| Formula | Space group | Method | Mean atomic volume [Å³ per atom] |
|---|---|---|---|
| CoAl₂Si | Cmcm, no. 63 | r2SCAN | 14.2 |
| Ti2AlC MAX phase | P63/mmc | r2SCAN | 13.9 |
| MgPtIn | P6₃/mmc, no. 194 | r2SCAN | 18.4 |
| SrCa₂BiN₃ | C2/m, no. 12 | r2SCAN | 21.2 |
| CuGa2Si2N5 | Cmc21 | r2SCAN | 10.4 |
| Al₂TeO₆ | P3̄1m, no. 162 | HSE06 | 9.2 |
| MgWMo2Se6 | P-1 | r2SCAN+rVV10 | 20.4 |
| Fe7Co8In | Pm-3m | r2SCAN | 11.9 |